Simulation summary

When interstitial F at the asymmetric 52.2° grain boundary (3 -4 0)/(2 -11 10) (Σ75) in bcc Mo (site ranked 1 of 129 from the most stable by a learned potential, 0.67 solute atoms per nm²) is calculated with r²SCAN + Landauer transport (remark: this method missed its lab check on pure metals' clean boundaries), the specific resistance added to the clean boundary's is 0.020 fΩ m², the specific resistance is 0.965 fΩ m², the mean electron reflection probability (incident from the (3 -4 0) grain) is 53.5 %, the mean electron reflection probability (incident from the (2 -11 10) grain) is 52.8 % and the Landauer conductance per area is 0.5513 ×10¹⁵ S/m².
We ran r²SCAN + Landauer transport on the fcc Ir Σ7(321)[-111] symmetric tilt GB with Cl solute (solute in place of Ir, solute density per area 3.62 nm⁻²) (remark: this method missed its lab check on pure metals' clean boundaries; the solute changed the boundary's structure; may not be converged) and found that its specific resistance added to the clean boundary's is -0.002 fΩ m², its specific resistance is 0.753 fΩ m², its mean electron reflection probability is 60.2 % and its Landauer conductance per area is 0.7986 ×10¹⁵ S/m².
When F at the Σ11 STGB (boundary plane (113), tilt axis [1-10]) in fcc Rh (solute in place of Rh, solute density per area 8.35 nm⁻²) is calculated with PBEsol + Landauer transport (remark: the same calculation in r2SCAN missed its lab check on pure metals' clean boundaries; the solute changed the boundary's structure), the specific resistance added to the clean boundary's is 0.373 fΩ m², the specific resistance is 0.574 fΩ m², the mean electron reflection probability is 57.4 % and the Landauer conductance per area is 0.9998 ×10¹⁵ S/m².
We ran PBEsol + Landauer transport on O at the (221)[1-10] Σ9 STGB of fcc Cu (interstitial solute, areal density 5.21 nm⁻²) (remark: the same calculation in r2SCAN missed its lab check on pure metals' clean boundaries) and found that its specific resistance added to the clean boundary's is 0.544 fΩ m², its specific resistance is 0.790 fΩ m², its mean electron reflection probability is 47.4 % and its Landauer conductance per area is 0.6001 ×10¹⁵ S/m².
We ran PBEsol + Landauer transport on Sn substituting for Co at the Σ11 (113)[1-10] symmetric tilt grain boundary in fluorite CoSi2 (1.07 solute atoms per nm²) (remark: the same calculation in r2SCAN missed its lab check on pure metals' clean boundaries; may not be converged) and found that its specific resistance added to the clean boundary's is 0.47 fΩ m², its specific resistance is 2.34 fΩ m², its mean electron reflection probability is 65.5 % and its Landauer conductance per area is 0.2797 ×10¹⁵ S/m².
When Mo at the (20-21)[1-210] symmetric tilt grain boundary in hcp Ru (substituting for Ru, 1.39 solute atoms per nm²) is calculated with PBEsol + Landauer transport (remark: the same calculation in r2SCAN missed its lab check on pure metals' clean boundaries; may not be converged), the specific resistance added to the clean boundary's is 0.053 fΩ m², the specific resistance is 0.525 fΩ m², the mean electron reflection probability is 44.0 % and the Landauer conductance per area is 0.8370 ×10¹⁵ S/m².
We ran r²SCAN + Landauer transport on Cu occupying the Al sublattice at the Σ9 (221)[1-10] symmetric tilt boundary of CsCl-structured RuAl (number of solute atoms per unit GB area = 3.75 nm⁻²) (remark: this method missed its lab check on pure metals' clean boundaries; may not be converged) and found that its specific resistance added to the clean boundary's is 0.337 fΩ m², its specific resistance is 1.19 fΩ m², its mean electron reflection probability is 62.1 % and its Landauer conductance per area is 0.5228 ×10¹⁵ S/m².
We ran LAK + Landauer transport on interstitial H at the Σ11 (113)[1-10] symmetric tilt grain boundary in L12 Al3Sc (0.9 solute atoms per nm²) (remark: the same calculation in r2SCAN missed its lab check on pure metals' clean boundaries; may not be converged) and found that its specific resistance added to the clean boundary's is -0.25 fΩ m², its specific resistance is 1.53 fΩ m², its mean electron reflection probability is 46.6 % and its Landauer conductance per area is 0.3050 ×10¹⁵ S/m².